| crystal | symmetry | case | theory | remark | result | expt. |
|---|---|---|---|---|---|---|
| rock-salt PbTe | - | (0 0 1)-oriented surface, 12.9 Å thick film | DFT (r2SCAN) | - | ionization potential 4.8 eV | PbTe (Fm-3m): ionisation energy = 4.9 eV (photoemission threshold) |
| SnSiGe2 | P-4m2 | - | PET-OMat-S (machine-learned potential) | - | volume per atom 26 Å³/atom | - |
| cubic InN | - | (1 1 0)-oriented surface, 10.6 Å thick film | DFT-PBEsol | - | conduction band minimum below the vacuum level 4.8 eV | InN (P63mc): electron affinity = 5.7 eV |
| Zr<sub>3</sub>SnS<sub>8</sub> | P-3m1, no. 164 | ultrathin sheet, 2 ML | WC | - | theoretical bandgap energy 0.0 eV | - |
| PtTe | R-3m | neutral O interstitial, 28-atom cell, Pt-rich | DFT-PBEsol | doubtful: it includes the strain energy of another functional's geometry | energy of formation -0.2 eV | - |
| AgCu | R-3m, no. 166 | (11-20)-oriented surface, 6.9 Å thick film | DFT (r2SCAN) | - | surface energy γ 1.2 J m⁻² | - |
| monoclinic NaOH | P21/m | (010) surface, 11.8 Å film | DFT (r2SCAN) | - | conduction band minimum below the vacuum level 1.1 eV | - |
| NbP | I4<sub>1</sub>md, no. 109 | (1 1 0)-oriented surface, 5.9 Å thick film | rSCAN | doubtful: it includes the strain energy of another functional's geometry | surface energy γ 2.3 J m⁻² | - |